Crystal	Space group	Functional	C44 [GPa]	νH	Polycrystalline longitudinal sound velocity [km s⁻¹]	Transverse wave speed cT in a polycrystalline solid [km s⁻¹]	Elastic Debye temperature θD [K]
TiNbSb	I4mm	PET-MAD-S 1.6 (machine-learned potential)	62.90	0.273	5.470	3.056	383.0